DFT results

| Compound | Space group | System | Theory | Remark | Electron effective mass m* [m0] |
|---|---|---|---|---|---|
| In4Al3P5As2 | R3m, rhombohedral | - | BLYP+D3 | - | 0.10 |
| scandium bismuth oxide ScBiO3 | Cc, monoclinic | +1.5% [001] uniaxial strain, lateral dimensions fixed | DFT (PBEsol) | - | 0.53 |
| Ga2YB2N5 | R3m, rhombohedral | - | TM | - | 0.33 |
| SiF4 (silicon tetrafluoride) | C2/c, monoclinic | +2% biaxial strain parallel to (001), zero out-of-plane strain | HSE06+D3 | - | 0.65 |
| Al2SeSCl2 | Pm, monoclinic | +2.4% [010] uniaxial strain, lateral dimensions fixed | r²SCAN+D3(BJ) | - | 0.40 |
| C22H12S2 | P21, monoclinic | applied [010]–[100] shear of +3% | SCC-DFTB+LJ (tight binding) | doubtful: the cells may differ in a second way, such as a distortion that only some of them made, so their differences needn't come from the stated change | 6.17 |
| WMoS3Se | - | sheet, +2% uniaxial strain in its plane, at right angles to a shortest lattice vector, other dimensions held | DFT (PBEsol) | - | 0.39 |
| C4Br6 | C2/m | - | HSE06+D3(BJ) | - | 1.41 |
| Ta2O5 (tantalum pentoxide) | C2/m, monoclinic | uniaxial strain ε = +1.6% along [001] | hybrid DFT (HSE06) | - | 0.72 |
| C10H4N2S2 | P21/c | +3% biaxial strain in the (010) plane, other dimensions held | rVV10 | - | 2.66 |
| RbNiO6I | P312, trigonal | 4.5 GPa | DFT (LDA) | - | 1.80 |
| Cu2CdSnSeS3 | P1, triclinic | - | DFT (r2SCAN) | doubtful: the gap is so narrow that the bands may be inverted | 0.06 |